Calculated properties

At the HSE06 level, a gallium substitutional complexed with fluorine at an interstitial site in elemental silicon (remark: shallow levels aren't counted) shows an only stable charge of 0 e.